CrTa₂O₅N [P1]; r2SCAN+U; me* (DOS): 1.4 m_0; NC (300 K): 4e+19 cm^-3; splitting between the lowest CB and the next like-spin CB: 0.11 eV; hole effective mass: 8.1 m_0; mh* (DOS): 7.0 m_0; valence band effective density of states Nv at 300 K: 4.6e+20 cm^-3
ScV₃O₉ [C2/c]; r2SCAN; me* (DOS): 1.9 m_0; NC (300 K): 6.4e+19 cm^-3; energy difference between the first and second conduction bands: 0.14 eV; hole effective mass: 9.6 m_0; mh* (DOS): 14 m_0; valence band effective density of states Nv at 300 K: 1.2e+21 cm^-3